DFT results

crystal & system & theory & remark & result \\
\hline
bare monoclinic HfO2(-111) & surface O atom (bonded to 3 Hf, and to Hf of the adsorbate; 0.2 Å below the adsorbate-free surface's top heavy atom) beside the adsorbed product of the step HfCl4 → HfCl3* + Cl*, coverage 0.76 per nm² & PBEsol ΔSCF on r2SCAN+rVV10 geometries & its lab check passed, but had no case like this; the product may have lower forms & O 1s core-level binding energy (CLBE, from the surface's pre-adsorption vacuum level, aligned to one measured peak) 536.10 eV; binding energy offset of the oxygen 1s photoemission peak from the substrate's own peak 0.45 eV \\
a-Al2O3 with F coverage of 7.2 nm⁻² & surface O atom (bonded to 2 Al, and to Si of the adsorbate; 2.1 Å below the adsorbate-free surface's top heavy atom) beside reacted SiF4 (split into F3Si (on Al, F and O) and F (on Al)), coverage 0.90 per nm² & HSE06 ΔSCF on r2SCAN+rVV10 geometries & its lab check passed, but had no case like this; one small patch, and a learned potential made the glass; the surface is metastable, as it has a lower form; other products may be lower & O 1s core-level binding energy (CLBE, from the surface's pre-adsorption vacuum level, aligned to one measured peak) 539.18 eV; binding energy offset of the oxygen 1s photoemission peak from the substrate's own peak 1.46 eV \\
α-cristobalite SiO2(101) with 4.9 single silanols per nm² & surface O atom (bonded to H and Si, and to Hf of the adsorbate; level with the adsorbate-free surface's top heavy atom) beside the adsorbed product of the step O-HfCl3* + NH3 → O-HfCl2(NH2)* + HCl (earlier: HfCl4 binds at O-H and loses Cl as HCl), coverage 0.61 per nm² & r2SCAN ΔSCF on r2SCAN+rVV10 geometries & its lab check passed, but had no case like this; the product may have lower forms & O 1s core-level binding energy (CLBE, from the surface's pre-adsorption vacuum level, aligned to one measured peak) 539.55 eV; binding energy offset of the oxygen 1s photoemission peak from the substrate's own peak 1.58 eV; ΔBE_initial(O 1s) vs. substrate peak 1.39 eV; final-state (screening) contribution to the O 1s binding energy shift from the substrate line 0.19 eV \\
Ru(0001) with one hcp-bound O atom per four top-layer Ru atoms (2×2 periodicity) & O atom (bonded to H and C; donating an H bond to O) of intact adsorbed hexafluoroacetylacetone (enol), coverage 0.99 per nm² & PBEsol ΔSCF on r2SCAN+rVV10 geometries & its lab check passed, but had no case like this & EB(O 1s) (EF = 0, calibrated to one experimental line) 532.94 eV \\